DFT results

PBE gives the (100) face of Hf2Si (dihafnium silicide) (I4/mcm) (9.7-Å-thick slab) (remark: doubtful: it includes the strain energy of another functional's geometry) a surface energy of 2.64 J/m².
PBE gives the (010) face of PbSO3 (lead sulfite) (P2_1/m) (10.8-Å-thick slab) a surface energy of 0.26 J/m².
PET-OMat-S (machine-learned potential) predicts that the (110) surface of beta-Y2Si2O7 (C2/m) (16.3 Å film) has a surface energy of 0.92 J/m².
PBEsol+D3(BJ) predicts that an orthorhombic cesium lead bromide(010) slab (Pnma) (9.1-Å-thick slab) (remark: doubtful: it includes the strain energy of another functional's geometry) has a surface energy of 0.32 J/m².
PET-OMat-S (machine-learned potential) gives a Hf2Zr2C3N(11-20) slab (R-3m) (8.2-Å-thick slab) a surface energy of 3.07 J/m².
PBE+D3 gives a zinc-blende gallium phosphide(110) slab (5.8-Å-thick slab) (remark: doubtful: it includes the strain energy of another functional's geometry) a surface energy of 1.01 J/m². Measurements on it find a surface energy of 1.9 J/m² (zinc-blende, (110) face).
PBE predicts that an orthorhombic magnesium germanium nitride(010) slab (16.6-Å-thick slab) (remark: doubtful: it includes the strain energy of another functional's geometry) has a surface energy of 1.69 J/m².
PBE+D3(BJ) predicts that an AgCuIn4(100) slab (I422) (10.2-Å-thick slab) (remark: doubtful: it includes the strain energy of another functional's geometry) has a surface energy of 0.89 J/m².